According to HSE06, the (100) surface of Sc3SiSe2 (Immm) (7.6 Å film) has an electronic density of states near the Fermi level (within about 0.2 eV) of 0.377 states/eV per atom. At the HSE12s level, the (10-10) surface of Ti2NiAl3 (P63/mmc) (8.8 Å film) shows an electronic density of states near the Fermi level (within about 0.2 eV) of 0.373 states/eV per atom, a DOS spin polarization near EF of -26.35 % and a largest local spin magnetic moment μ_spin of 1.188 Bohr magnetons. According to rMS-RPBEl, the (110) surface of ScHfCuGa (F-43m) (9.2 Å film) has an electronic density of states near the Fermi level (within about 0.2 eV) of 0.892 states/eV per atom and a largest local spin magnetic moment μ_spin of 0.000 Bohr magnetons. At the HSEsol level, Ni2FeNb (I4/mmm, no. 139) shows an electronic density of states near the Fermi level (within about 0.2 eV) of 0.298 states/eV per atom, a DOS spin polarization near EF of -22.26 % and a largest local spin magnetic moment μ_spin of 2.831 Bohr magnetons. According to SG4, a (100)-oriented surface of AlAgMg6 (I4/mmm, no. 139) (8.9 Å thick) (remark: doubtful) has an electronic density of states near the Fermi level (within about 0.2 eV) of 0.372 states/eV per atom. At the r2SCAN level, the (10-10) surface of V3Cr3Ge2 (R32) (9.4 Å film) shows an electronic density of states near the Fermi level (within about 0.2 eV) of 0.815 states/eV per atom. According to rev-vdW-DF2, a (001)-oriented surface of TiScP (P4/nmm, no. 129) (14.1 Å thick) has an electronic density of states near the Fermi level (within about 0.2 eV) of 0.851 states/eV per atom. According to HISS, a (100)-oriented film of SnRuCa (~9 Å thick, indexed on the ordered crystal's axes, outermost Ca replaced by Y) has an electronic density of states near the Fermi level (within about 0.2 eV) of 0.597 states/eV per atom.